Simulation summary

r2SCAN gives SnSi2O4 (Pmc21) an energy of formation of -2.1 eV/atom.
r2SCAN gives SnW2Se4Te2 (P3m1) (remark: doubtful: it includes the strain energy of another functional's geometry) an energy of formation of -0.3 eV/atom.
revTPSS gives Nb3Ag2 (P63/mmc) (remark: doubtful: it includes the strain energy of another functional's geometry) an energy of formation of 0.9 eV/atom.
LDA predicts that VZnGa (P63/mmc) (remark: doubtful: it includes the strain energy of another functional's geometry) has an energy of formation of 0.0 eV/atom.
r²SCAN+rVV10 predicts that Au3Ag4Ni2In3 (P3m1) (remark: doubtful: it includes the strain energy of another functional's geometry) has an energy of formation of 0.1 eV/atom.
RPA@r²SCAN predicts that HfTe2 (P63mc) has an energy of formation of -0.9 eV/atom.
PBEsol gives Sc2Pt2Ge3 (Cmcm) an energy of formation of -0.8 eV/atom.
SG4 gives CaCdSn (P63/mmc) an energy of formation of -0.5 eV/atom.
LDA gives Ca4MgTe4S (Immm) (remark: doubtful: it includes the strain energy of another functional's geometry) an energy of formation of -1.7 eV/atom.
r2SCAN gives Hg2MgSTe2 (I-4m2) an energy of formation of -0.5 eV/atom.
HSE06 predicts that SnC2Si13 (P-42m) (remark: doubtful: it includes the strain energy of another functional's geometry) has an energy of formation of 0.3 eV/atom.
r²SCAN+D3(BJ) gives InGa2S3 (C2/m) an energy of formation of -0.7 eV/atom.
RPA@PBEsol gives Mn4N (Pm-3m) (remark: doubtful: it includes the strain energy of another functional's geometry) an energy of formation of -0.2 eV/atom. Experimentally, Mn4N (Pm-3m) has a formation enthalpy of -30 kcal/mol, or -0.26 eV/atom (ε).
PET-MAD-S 1.6 (machine-learned potential) predicts that Zr5Sb4 (P63/mcm) has an energy of formation of -0.8 eV/atom.
HSE06 gives NbCo2Ge (Fm-3m) (remark: doubtful: it includes the strain energy of another functional's geometry) an energy of formation of -0.4 eV/atom.
PET-OMat-S (machine-learned potential) predicts that CdZn2HgSe3Te (Cm) (Cm configuration, 50% heteroatomic pairs) has an energy of formation of -0.5 eV/atom.